DFT results

crystal; symmetry; system; theory; remark; E_saddle,max − E_sub [eV]
niobium metal; Im-3m, No. 229; Pd hopping between interstitial positions; r2SCAN; this method missed its lab check; 3.44
titanium; P6_3/mmc, No. 194; Be hopping between interstitial positions; optB86b-vdW on r²SCAN geometries; the same calculation in r2SCAN missed its lab check; 1.84
Ta; Im-3m; Li migration by the interstitial mechanism; r2SCAN; this method missed its lab check; 2.29